DFT results

Calculations on NaLiSn2Br6 [R3] with DFT (r2SCAN) yield a lowest Γ-point phonon frequency excluding acoustic modes (imaginary reported as negative) of 36.01 cm^-1, an average ε∞ of 3.824, a directionally averaged long-wavelength refractive index of 1.956 and a birefringence (ne − no) of -0.017.

With MACE-MPA-0 (machine-learned potential), we obtain for Ti₃HfCN₃ [No. 99] a lowest Γ-point phonon frequency excluding acoustic modes (imaginary reported as negative) of 120.6 cm^-1.

Calculations on KRb₃Pd₂H₄ [No. 38] (-2.4% uniaxial deformation along [010]) with DFT (r2SCAN) yield a lowest Γ-point phonon frequency excluding acoustic modes (imaginary reported as negative) of 39.15 cm^-1.

With DFT (r2SCAN), we obtain for α-GeTe [R3m] (+5.4% shear strain between [11-20] and [1-100]) a lowest Γ-point phonon frequency excluding acoustic modes (imaginary reported as negative) of 95.07 cm^-1.

Calculations on PtNi2Si4 [R-3m] (at 3 GPa) with DFT-PBEsol yield a lowest Γ-point phonon frequency excluding acoustic modes (imaginary reported as negative) of 76.59 cm^-1.

With PET-OMat-S (machine-learned potential), we obtain for Nb2MoZn [P4/mmm] (-0.75% uniaxial strain along [110]) a lowest Γ-point phonon frequency excluding acoustic modes (imaginary reported as negative) of 123.3 cm^-1.

With hybrid DFT (HSE06), we obtain for hexagonal molybdenum phosphide (+2.4% uniaxial deformation along [11̄00]) a lowest Γ-point phonon frequency excluding acoustic modes (imaginary reported as negative) of 409.9 cm^-1.

With MACE-MPA-0 (machine-learned potential), we obtain for NaYRuH6 [F-43m] a lowest Γ-point phonon frequency excluding acoustic modes (imaginary reported as negative) of 158.0 cm^-1.